Ca1 Cu3 Si1 in No. 107 (lattice parameters set to CaPt3Si values) was studied in LDA, where its density of states within about 0.2 eV of the Fermi level equals 0.513 states/eV per atom.
CsCl-type RhAl ((110) in-plane biaxial strain of -2%) was studied in HSE, where its density of states within about 0.2 eV of the Fermi level equals 0.170 states/eV per atom, its mean Fermi velocity equals 7.934 10⁵ m/s, its energy relative to the unstrained cell equals 14.60 meV/atom and its mean in-plane stress, positive in tension equals -9.473 GPa.
Nb1 Ta1 V3 in No. 8 (under 9 GPa) was studied in r²SCAN, where its density of states within about 0.2 eV of the Fermi level equals 1.405 states/eV per atom.
B1 Be1 Si1 in No. 216 was studied in vdW-DF2, where its density of states within about 0.2 eV of the Fermi level equals 0.381 states/eV per atom, its mean Fermi velocity equals 9.030 10⁵ m/s, its Drude plasma energy (mean over directions) equals 9.267 eV and its resistivity times mean free path, ρλ (mean over directions) equals 5.617 10⁻¹⁶ Ω m².
Within HSE12s+SOC, Au1 Zn4 Zr1 in No. 191 ((11-20) plane strained biaxially by +1.6%, remaining dimensions unchanged) is found to have a density of states within about 0.2 eV of the Fermi level of 0.375 states/eV per atom.
Within HSE, Ga2 N1 Sb1 in No. 26 (uniaxially strained by -1.2% along [100]) is found to have a density of states within about 0.2 eV of the Fermi level of 0.140 states/eV per atom, an energy relative to the unstrained cell of 0.652 meV/atom and a uniaxial stress, positive in tension of -1.073 GPa.
Within HSE03, Au1 Cu1 Sn1 in No. 166 is found to have a density of states within about 0.2 eV of the Fermi level of 0.293 states/eV per atom.
Within r²SCAN, V4NbSi4 in I4/m is found to have a density of states within about 0.2 eV of the Fermi level of 0.715 states/eV per atom.
Within r²SCAN, In2 Zn1 in No. 140 is found to have a density of states within about 0.2 eV of the Fermi level of 0.353 states/eV per atom.
CaPtAl2 in R3m was studied in WC, where its density of states within about 0.2 eV of the Fermi level equals 0.415 states/eV per atom and its mean Fermi velocity equals 6.815 10⁵ m/s.
Within WC, full-Heusler TiRu2Sn is found to have a density of states within about 0.2 eV of the Fermi level of 0.174 states/eV per atom and a mean Fermi velocity of 2.018 10⁵ m/s.
Within HSE, Y4ZnAl3 in P4/mmm is found to have a density of states within about 0.2 eV of the Fermi level of 0.353 states/eV per atom.